First-principles data

According to DFT-r2SCAN, Pa3Ge [Pm-3m] has a mean energy of a set of vacancies of 1.88 eV.
At the DFT-r2SCAN level, orthorhombic Co₄HfSc₂Ge₂Si₂ [Immm, #71] shows a mean energy of a set of vacancies of 2.13 eV.
At the DFT-r2SCAN level, ThSi2-type BaGe₂ shows a mean energy of a set of vacancies of 1.13 eV.
According to DFT-r2SCAN, orthorhombic Al₅Co₆Mn [Cmmm, #65] has a mean energy of a set of vacancies of 1.55 eV.